DFT results

Compound & Space group & Case & Functional & Remark & Result \\
\hline
cubic yttrium oxide & - & Y-site Sn ($\mathrm{Sn_{Y}}$), on the 8a site with 6 O neighbours at a mean 2.28 Å & r²SCAN with HSE06 band edges & this method missed its lab check on levels & ZPL for capture of a valence-band hole (initial charge state -1) 3.62 eV; Franck–Condon relaxation energy on hole trapping by the -1 charge state 1.27 eV; average phonon energy for hole capture in charge state -1 48 meV; S (Huang–Rhys, lower bound) for h⁺ capture at q = -1 26.5; classical barrier ΔE$_b$ for non-radiative hole capture in the -1 charge state 1.08 eV; emission bandwidth at 300 K for hole capture by a center of charge -1 0.68 eV \\
cubic diamond (carbon) & - & substitutional Cl impurity ($\mathrm{Cl_{C}}$) & DD-RSH-CAM & - & ZPL energy for electron capture by the +1 charge state 2.82 eV; Franck–Condon shift for electron capture at charge +1 0.69 eV; avg. phonon energy (e⁻ capture at q = +1) 74 meV; lower bound to the Huang-Rhys S factor for electron capture at a centre in charge state +1 9.4; classical barrier for nonradiative electron capture in the +1 charge state 1.63 eV; free-to-bound emission peak (radiative electron capture, initial q = +1) 2.12 eV \\
c-boron nitride & - & B-site Zr ($\mathrm{Zr_{B}}$) & HSE06 & not converged with the cell's size; this method missed its lab check on levels & ZPL for capture of a valence-band hole (initial charge state 0) 4.69 eV; Franck–Condon relaxation energy on hole trapping by the 0 charge state 0.55 eV; average phonon energy for hole capture in charge state 0 111 meV; S (Huang–Rhys, lower bound) for h⁺ capture at q = 0 5.0; classical barrier ΔE$_b$ for non-radiative hole capture in the 0 charge state 7.78 eV; PL band maximum ħω_max for radiative capture of a VBM hole in charge state 0 4.14 eV \\
zinc-blende GeSi & F-43m & interstitial As & DD-RSH-CAM & a lower state may be missing; this method missed its lab check on levels & ZPL energy for electron capture by the +1 charge state 0.52 eV; Franck–Condon shift for electron capture at charge +1 0.19 eV; avg. phonon energy (e⁻ capture at q = +1) 24 meV; classical barrier for nonradiative electron capture in the +1 charge state 0.14 eV; free-to-bound emission peak (radiative electron capture, initial q = +1) 0.33 eV; spectral width of the emission at T = 300 K (e⁻ capture, initial q = +1) 0.24 eV \\
zinc-blende gallium phosphide & - & N interstitial ($\mathrm{N_{i}}$) & r²SCAN with HSE06 band edges & a lower state may be missing & ZPL for capture of a valence-band hole (initial charge state -1) 1.41 eV; Franck–Condon relaxation energy on hole trapping by the -1 charge state 0.36 eV; average phonon energy for hole capture in charge state -1 28 meV; classical barrier ΔE$_b$ for non-radiative hole capture in the -1 charge state 0.77 eV; emission bandwidth at 300 K for hole capture by a center of charge -1 0.34 eV \\
molybdenite (molybdenum disulfide) & P6$_3$/mmc & Mo-site Ce ($\mathrm{Ce_{Mo}}$) & DD-RSH-CAM & not checked against measurements & ZPL energy for electron capture by the -1 charge state 0.76 eV; Franck–Condon shift for electron capture at charge -1 0.02 eV; free-to-bound emission peak (radiative electron capture, initial q = -1) 0.74 eV; spectral width of the emission at T = 300 K (e⁻ capture, initial q = -1) 0.08 eV \\
3C-SiC & F-43m & interstitial W & DD-RSH-CAM & a lower state may be missing; this method missed its lab check on levels & ZPL energy for electron capture by the +2 charge state 1.25 eV; Franck–Condon shift for electron capture at charge +2 0.37 eV; avg. phonon energy (e⁻ capture at q = +2) 66 meV; lower bound to the Huang-Rhys S factor for electron capture at a centre in charge state +2 5.7; classical barrier for nonradiative electron capture in the +2 charge state 0.53 eV; free-to-bound emission peak (radiative electron capture, initial q = +2) 0.88 eV \\
ordered In$_{0.125}$Al$_{0.875}$N & Cm & Al-site C ($\mathrm{C_{Al}}$), an ordered alloy, on the 4b site with 4 N neighbours at a mean 1.89 Å & r²SCAN with HSE06 band edges & this method missed its lab check on levels & ZPL for capture of a valence-band hole (initial charge state 0) 3.30 eV; Franck–Condon relaxation energy on hole trapping by the 0 charge state 0.68 eV; average phonon energy for hole capture in charge state 0 96 meV; S (Huang–Rhys, lower bound) for h⁺ capture at q = 0 7.1; classical barrier ΔE$_b$ for non-radiative hole capture in the 0 charge state 2.50 eV; emission bandwidth at 300 K for hole capture by a center of charge 0 0.62 eV \\
tetragonal perovskite lead titanate & - & O-site F ($\mathrm{F_{O}}$), on the 1b site with 1 Ti neighbours at a mean 1.76 Å & HSE06 & this method missed its lab check on levels & ZPL for capture of a valence-band hole (initial charge state 0) 2.34 eV; Franck–Condon relaxation energy on hole trapping by the 0 charge state 1.03 eV; average phonon energy for hole capture in charge state 0 81 meV; S (Huang–Rhys, lower bound) for h⁺ capture at q = 0 12.7; classical barrier ΔE$_b$ for non-radiative hole capture in the 0 charge state 0.42 eV; PL band maximum ħω_max for radiative capture of a VBM hole in charge state 0 1.31 eV \\
alpha-aluminum fluoride & R$\bar{3}$c & H interstitial ($\mathrm{H_{i}}$) & HSE06 & - & ZPL for capture of a valence-band hole (initial charge state 0) 6.87 eV; Franck–Condon relaxation energy on hole trapping by the 0 charge state 5.23 eV; PL band maximum ħω_max for radiative capture of a VBM hole in charge state 0 1.64 eV; emission bandwidth at 300 K for hole capture by a center of charge 0 1.29 eV \\
calcium fluoride (CaF$_2$) & Fm$\bar{3}$m & Ca-site In ($\mathrm{In_{Ca}}$) & r²SCAN with HSE06 band edges & this method missed its lab check on levels & ZPL for capture of a valence-band hole (initial charge state -1) 6.02 eV; Franck–Condon relaxation energy on hole trapping by the -1 charge state 1.94 eV; average phonon energy for hole capture in charge state -1 40 meV; S (Huang–Rhys, lower bound) for h⁺ capture at q = -1 48.7; classical barrier ΔE$_b$ for non-radiative hole capture in the -1 charge state 2.13 eV; emission bandwidth at 300 K for hole capture by a center of charge -1 0.82 eV \\
zircon-type hafnium silicate & - & Hf-site Nb ($\mathrm{Nb_{Hf}}$) & DD-RSH-CAM & this method missed its lab check on levels & ZPL for capture of a valence-band hole (initial charge state 0) 4.56 eV; Franck–Condon relaxation energy on hole trapping by the 0 charge state 0.97 eV; average phonon energy for hole capture in charge state 0 96 meV; S (Huang–Rhys, lower bound) for h⁺ capture at q = 0 10.0; classical barrier ΔE$_b$ for non-radiative hole capture in the 0 charge state 3.34 eV; PL band maximum ħω_max for radiative capture of a VBM hole in charge state 0 3.59 eV \\
α-silicon nitride & - & Si-site Mg ($\mathrm{Mg_{Si}}$), on the 6c site with 4 N neighbours at a mean 1.73 Å & r²SCAN with HSE06 band edges + a polaron self-interaction correction & - & ZPL energy for electron capture by the -1 charge state 4.23 eV; Franck–Condon shift for electron capture at charge -1 0.84 eV; avg. phonon energy (e⁻ capture at q = -1) 95 meV; lower bound to the Huang-Rhys S factor for electron capture at a centre in charge state -1 8.9; classical barrier for nonradiative electron capture in the -1 charge state 3.41 eV; spectral width of the emission at T = 300 K (e⁻ capture, initial q = -1) 0.68 eV \\
wurtzite gallium nitride & - & Ga-site Mn ($\mathrm{Mn_{Ga}}$) & DD-RSH-CAM & this method missed its lab check on levels & ZPL energy for electron capture by the 0 charge state 2.05 eV; Franck–Condon shift for electron capture at charge 0 0.64 eV; avg. phonon energy (e⁻ capture at q = 0) 79 meV; lower bound to the Huang-Rhys S factor for electron capture at a centre in charge state 0 8.1; classical barrier for nonradiative electron capture in the 0 charge state 0.78 eV; free-to-bound emission peak (radiative electron capture, initial q = 0) 1.41 eV \\
B-Nb2O5 & C2/c & interstitial Na & r²SCAN with HSE06 band edges & a lower state may be missing & ZPL for capture of a valence-band hole (initial charge state 0) 3.85 eV; Franck–Condon relaxation energy on hole trapping by the 0 charge state 0.70 eV; average phonon energy for hole capture in charge state 0 90 meV; S (Huang–Rhys, lower bound) for h⁺ capture at q = 0 7.7; classical barrier ΔE$_b$ for non-radiative hole capture in the 0 charge state 3.54 eV; emission bandwidth at 300 K for hole capture by a center of charge 0 0.61 eV \\
rutile (titanium dioxide) & - & Ti-site Al ($\mathrm{Al_{Ti}}$) & DD-RSH-CAM & this method missed its lab check on levels & ZPL energy for electron capture by the 0 charge state 3.11 eV; Franck–Condon shift for electron capture at charge 0 1.59 eV; avg. phonon energy (e⁻ capture at q = 0) 60 meV; lower bound to the Huang-Rhys S factor for electron capture at a centre in charge state 0 26.5; classical barrier for nonradiative electron capture in the 0 charge state 0.37 eV; free-to-bound emission peak (radiative electron capture, initial q = 0) 1.52 eV \\